First-principles data

Compound  Symmetry  Case  Method  Remark  Ideal strength in uniaxial strain (first peak of the true stress) [GPa]  Engineering tensile strain at the peak stress [%]
SiO2  P3121  α-quartz structure, in uniaxial strain normal to (0001), lateral lattice held  DFT-PBEsol  not checked against measurements; another distortion may set in much earlier  56.9  40.4